formula & space group & system & method & remark & effective mass of electrons [m₀] \\
\hline
Ba2I3Br & #164 & - & optB86b-vdW & - & 0.37 \\
C7H8S & #4 & +3.6% biaxial strain in the (010) plane & DFT (LDA) & - & 1.59 \\
C9H11ClN2O & #2 & at 1.5 GPa & r²SCAN+D3(BJ) & doubtful: the cell may not be fully relaxed & 4.85 \\
Hf3ZrO8 & Cmmm & - & DFT (PBEsol) & doubtful & 0.89 \\
AlGaP2Te4Se4 & #1 & - & hybrid DFT (HSE06) & - & 0.61 \\
YAgSe2 & #12 & +3% biaxial strain in the (100) plane & DFT (r2SCAN) & doubtful & 0.37 \\
C6H6Br2N2O & #2 & - & DFT (LDA) & doubtful & 5.73 \\
C6H4ClNO & #4 & at 1.5 GPa & r²SCAN+D4 & doubtful & 5.11 \\